{"formula": "TiVW", "sg": "Imma", "xc": "PET-OMat-S (machine-learned potential)", "V/N [Å3/atom]": 16.1}
{"formula": "VNbCN", "sg": "P3m1", "xc": "GGA-PBEsol", "density of states within about 0.2 eV of the Fermi energy [states/eV per atom]": 0.519, "⟨v_F⟩ [10⁵ m/s]": 3.624}